Calculated properties

InNbTa2 (space group P4/mmm) by r2SCAN → ε′(633 nm) 4.5, dielectric loss factor ε″ at 633 nm wavelength 26
InZn2Ba2 (space group Cmmm) by r2SCAN → R(450 nm) 55 %, R(550 nm) 62 %, R(633 nm) 61 %, R(650 nm) 62 %